Bi5Sb3 (space group R3m) by DFT (r2SCAN) => lattice parameter a 8.934 Å, lattice parameter c 12.16 Å